Calculated properties

formula, method, remark, reaction energy (each species adsorbed separately) [eV]
CHCCHCHCC(a) → CCHCHCC(a) + CH(a) on the ruthenium (10-11) surface, rev-vdW-DF2, not checked against measurements, -0.53